Simulation summary

Formula & Space group & System & Method & Remark & Adsorption energy of OH less that of OOH by RPBE [eV] \\
\hline
orthorhombic Pt3Ag2B & Cmcm & slab: large & RPBE & −3.56 eV on another face & -3.26 \\
monoclinic Pd5Se2 & C2/c & - & RPBE & - & -3.21 \\